Mn5Fe2Ni3 in P4/mmm, (110) surface, 8.0 Å film | DFT-r2SCAN | total magnetic moment per atom 2.7 μB/atom
Hf2CoN2 in I4/mmm, (001) surface, 5.8 Å film | DFT-HSE06 | total magnetic moment per atom 0.2 μB/atom